Computed values

A copper interstitial in Bi3SbTe6 in R-3m (ordered alloy) was studied in r2SCAN+rVV10, where its copper Bader net charge at a total defect charge of +1 equals 0.19 e. Within r2SCAN+rVV10, a top Cu atom (originally bonded to 3 I) carrying 2 PMe3 on CuI(110) (1.52 nm² supercell) (remark: includes a rearrangement of the surface) is found to have a Bader charge of the Cu atom of 0.26 e, a combined Bader charge of the ligands of 0.37 e, a Cu atom outward displacement of 2.41 Å, a smallest bond length linking the copper atom to the surface of 2.73 Å and a number of surface atoms still bonded to the Cu atom of 2. Within r2SCAN+rVV10, copper on the aluminum site in zinc-blende aluminum antimonide is found to have a copper Bader net charge at a total defect charge of -1 of 0.02 e and a copper Bader net charge at a total defect charge of -2 of -0.02 e. Copper on the aluminum site in Ga3AlP4 in P-43m (ordered alloy) was studied in r2SCAN meta-GGA (remark: this charge state isn't settled), where its copper Bader net charge at a total defect charge of 0 equals 0.38 e.